1. Pt₃Cu₂Al₃ intermetallic (P4mm, No. 99): r2SCAN a 3.947 Å, unit cell dimension c 7.332 Å
2. V₆RuCo intermetallic (Pm3̄, No. 200), Cu substitutional on Co, 1 in 4: r2SCAN a 4.693 Å, ⟨dNN⟩ (dopant site, 12-fold coordination) 2.651 Å, ΔV/V (per-atom volumes) 0.509 %
3. SrB₂S₄ (Cc, No. 9), Cl substitutional on S (site 2 of 4), 1 in 24: HSE06 a 6.551 Å, unit-cell parameter b 15.14 Å, unit cell dimension c 6.150 Å, ⟨dNN⟩ (dopant site, 2-fold coordination) 2.396 Å, ΔV/V (per-atom volumes) 0.767 %
4. distrontium stannate (Sr₂SnO₄) (P4₂/ncm, No. 138), Cd substitutional on Sn, 1 in 4: r2SCAN a 5.815 Å, unit cell dimension c 12.49 Å, ⟨dNN⟩ (dopant site, 6-fold coordination) 2.148 Å, ΔV/V (per-atom volumes) 1.407 %
5. La₂S₂Po (P3̄m1, No. 164), Bi substitutional on Po, 1 in 6: r2SCAN a 4.754 Å, unit cell dimension c 8.017 Å, ⟨dNN⟩ (dopant site, 6-fold coordination) 3.511 Å, ΔV/V (per-atom volumes) 0.227 %
6. Ag4Al3 (R3m): r2SCAN a 2.920 Å, unit cell dimension c 47.21 Å
7. HgPbO₃ (mercury lead oxide) (R3̄, No. 148): r2SCAN a 5.782 Å, unit cell dimension c 15.04 Å
8. TiCr₂ intermetallic (Fd3̄m, No. 227), Mn substitutional on Cr, 1 in 16: r2SCAN a 6.814 Å, ⟨dNN⟩ (dopant site, 6-fold coordination) 2.400 Å, ΔV/V (per-atom volumes) -0.406 %
9. Mg₂MoPd₉ intermetallic (P4/mmm, No. 123), In substitutional on Mg, 1 in 8: r2SCAN a 3.908 Å, unit cell dimension c 11.90 Å, ⟨dNN⟩ (dopant site, 12-fold coordination) 2.818 Å, ΔV/V (per-atom volumes) 0.450 %
10. Pb₂HfSnO₆ (lead hafnium tin oxide) (R3, No. 146): HSE06 a 5.792 Å, unit cell dimension c 14.33 Å
11. LaSeO3F (P-1): r2SCAN a 4.693 Å, unit-cell parameter b 6.799 Å, unit cell dimension c 7.403 Å, mass per unit volume 4.048 g/cc, ⟨dNN⟩ 1.911 Å, separation of the closest pair of atoms 1.672 Å
12. Ca₂TiPt₃Si₄ (calcium titanium platinum silicide) (C222, No. 21), Cu substitutional on Pt (4-fold site), 1 in 9: r2SCAN a 5.811 Å, unit-cell parameter b 5.813 Å, unit cell dimension c 10.50 Å, ⟨dNN⟩ (dopant site, 4-fold coordination) 2.532 Å, ΔV/V (per-atom volumes) -0.041 %